Computed values

Calculations on Zr<sub>2</sub>N<sub>2</sub>O (C2/m) ((100) biaxial strain, ε<sub>∥</sub> = +3%, ε<sub>⊥</sub> = 0) with HSE06 yield a calculated minimum direct energy gap of 3.077 eV.
Calculations on Y2Ni4AlSi3 (P-4m2) with PET-OMat-S (machine-learned potential) yield a V/N of 15.2 Å3/atom.